Calculated properties

CuAu in Pm3̄m by DFT (PBEsol) => density 15.03 g/cm³, mean distance to the nearest neighbour 2.654 Å, lattice constant a 3.064 Å, mean distance from the Au site to its 8 nearest neighbours 2.654 Å [observed: CuAu (tetra-auricupride, P4/mmm): density = 15.03 g/cm³]
Fe2PtPdNi8 in P2/m, +1% biaxial strain in the (001) plane by DFT (PBE) => lattice constant a 5.201 Å, lattice constant b 3.640 Å, lattice constant c 8.052 Å, density 10.14 g/cm³, mean distance to the nearest neighbour 2.510 Å, shortest distance from Ni to its first shell of neighbours 2.494 Å